{"compound": "La₂IrSn", "space_group": "Cmcm, orthorhombic", "method": "DFT-r2SCAN", "Ir quadrupolar coupling magnitude [MHz]": 1106, "highest Ir NQR frequency [MHz]": 553}
{"compound": "CaIr₄Si₂", "space_group": "P4₂/mnm, tetragonal", "method": "DFT-r2SCAN", "Ir quadrupolar coupling magnitude [MHz]": 313, "highest Ir NQR frequency [MHz]": 157}